Calculated properties

[HSE06@PBE] PtSSe, 2D form: calculated smallest direct gap = 2.404 eV
[HSE06] Zn₅HgSe₆ in P3m1: calculated smallest direct gap = 1.478 eV
[PBE] BaSrHf₂O₆ in P4/mmm: calculated smallest direct gap = 3.906 eV
[GW (G₀W₀@PBEsol)] Ba₂CaMoO₆ in Fm3̄m: calculated smallest direct gap = 3.700 eV